Simulation summary

With r2SCAN+rVV10, we obtain for orthorhombic Rb₂CuI₂Cl₂ (Cmce) a computed band gap of 0.83 eV. Calculations on orthorhombic LuNiB₄ (lutetium nickel boride) (Pbam) with r2SCAN meta-GGA yield a quadrupole coupling size (Ni) of 12.3 MHz and a highest NQR line (Ni) of 6.21 MHz. Calculations on monoclinic intermetallic Zr₂ZnGa₂ (C2/m) with r2SCAN meta-GGA yield a permittivity at 633 nm (ε1) of 3.5 and a permittivity at 633 nm (ε2) of 19. With r2SCAN meta-GGA, we obtain for cubic W₂Mn₂₁C₆ (tungsten manganese carbide) (Fm3̄m) a volume of 10.5 Å³ per atom. With r2SCAN shifted to the HSE06 gap, we obtain for triclinic IrSi₃As₂ (P1) a refractive index at 589 nm (at 33° from c) of 4.49, a refractive index at 589 nm (at 32° from b) of 4.44 and a refractive index at 589 nm (at 45° from a) of 4.53. With r2SCAN meta-GGA, we obtain for tetragonal intermetallic Li₄Pd₃ (I4/mmm) a mean Bader charge (Li) of 0.84 e and a mean Bader charge (Pd) of -1.12 e. Calculations on orthorhombic intermetallic Sc₁₁Mg₁₃ (Cmmm) with r2SCAN meta-GGA yield a resistivity times mean free path along worst axis of 24.0 ×10⁻¹⁶ Ω m² and a spin polarisation of current of -15 %. With r2SCAN+SOC, we obtain for C14H28N12O10 (P-1) a r2SCAN gap with the coupling of 4.73 eV. Calculations on C2H13B11KNO (C2/m) with r2SCAN+rVV10 yield a computed band gap of 5.07 eV. With r2SCAN meta-GGA, we obtain for triclinic intermetallic Au₈In₂Bi (P1̄) an electrons per atom (filled shells, Au 5d) of 9.7, a band centre from the Fermi level (filled shells, Au 5d) of -4.49 eV, an electrons per atom (filled shells, In 5s) of 1.4, a band centre from the Fermi level (filled shells, In 5s) of -5.63 eV, an electrons per atom (filled shells, In 5p) of 2.2 and a band centre from the Fermi level (filled shells, In 5p) of -3.92 eV. Calculations on tetragonal Rb₃NiF₇ (rubidium nickel fluoride) (P4/mbm) with HSE06 hybrid DFT yield a computed band gap of 2.86 eV. Calculations on monoclinic intermetallic CoNi₆Rh₂ (C2/m) with r2SCAN meta-GGA yield an elastic constant (C46) of 9.5 GPa.